HSE gives Se2S [P2/c] a calculated min. direct gap of 1.75 eV.

HSE predicts that monoclinic MgAu2HfS4 [P2/m] has a calculated min. direct gap of 1.65 eV, a ρ of 6.65 g/cm³ and an E_hull (compound itself excluded from the hull) of 62 meV/atom.

HSE predicts that tetragonal AlIrTeO6 [P42nm] has a calculated min. direct gap of 1.98 eV and a ρ of 7.93 g/cm³.

HSE gives trigonal BaCaIn4As2P2 [P-3m1] a calculated min. direct gap of 0.68 eV.

HSE gives Na4Tl4Al6Si6O24BrF [P2] a calculated min. direct gap of 4.66 eV.

HSE predicts that tetragonal LiSrYH4F2 [I4mm] has a calculated min. direct gap of 2.95 eV.

HSE gives LiLuF4 [I41/amd] a calculated min. direct gap of 9.77 eV. As measured, LiLuF4 (scheelite, I41/a) has a band gap of 11.0 eV.

HSE predicts that monoclinic Dy6WO12 [P21/c] (remark: 4f levels left out) has a calculated min. direct gap of 4.33 eV.

HSE gives monoclinic CuTaVO6 [P21/c] a calculated min. direct gap of 3.39 eV.

HSEsol predicts that orthorhombic AgAu4I4Br [I212121] has a calculated min. direct gap of 2.53 eV and a ρ of 6.54 g/cm³.

HSE gives trigonal HgCdTe2 [P3m1] a calculated min. direct gap of 0.55 eV and a calculated SOC-corrected band gap of 0.26 eV.

HSE predicts that tetragonal Ga4SiS4 [I-4] has a calculated min. direct gap of 3.02 eV, a ρ of 3.60 g/cm³ and an E_hull (compound itself excluded from the hull) of 48 meV/atom.

HSE predicts that trigonal Ba12Hf6Zr5TiO36 [P-3m1] has a calculated min. direct gap of 4.21 eV and a calculated SOC-corrected band gap of 4.21 eV.

HSE predicts that monoclinic KNbSe2 [Cm] has a calculated min. direct gap of 1.45 eV.

HSE gives orthorhombic ZnSnO2 [Pca21] a calculated min. direct gap of 3.39 eV.

HSE gives orthorhombic BeXeF2 [C2221] a calculated min. direct gap of 7.25 eV and a calculated SOC-corrected band gap of 6.78 eV.

HSE predicts that monoclinic KFeS2 [C2/c] has a calculated min. direct gap of 2.63 eV.

HSE gives monoclinic TlVCl6 [C2/c] a calculated min. direct gap of 1.73 eV.

HSE predicts that monoclinic Y2WO6 [P2/c] has a calculated min. direct gap of 4.96 eV, a ρ of 6.82 g/cm³ and an E_hull (compound itself excluded from the hull) of -25 meV/atom. In experiments on Y2WO6 (P21/m), the density is 6630 kg/m³, or 6.63 g/cm³.

HSE predicts that monoclinic CsRb2Ag2GaSeS3 [P21/c] has a calculated min. direct gap of 3.05 eV.

HSE gives monoclinic Cu2ZnGeTe4 [Pc] a calculated min. direct gap of 0.97 eV, a ρ of 5.84 g/cm³ and an E_hull (compound itself excluded from the hull) of 5 meV/atom. In the lab, Cu2ZnGeTe4 (stannite, I-42m) shows a density of 6.067 g/cm³ (300 K, X-ray).

HSE06+D3 predicts that tetragonal CuBTe2 [I-42d] has a calculated min. direct gap of 1.76 eV and a ρ of 6.61 g/cm³.

HSE gives rhombohedral MgNb2Ru4Sn [R-3m] a calculated min. direct gap of 0.64 eV and a calculated SOC-corrected band gap of 0.18 eV.

HSE predicts that orthorhombic CaTeO4 [Pbcn] has a calculated min. direct gap of 4.35 eV.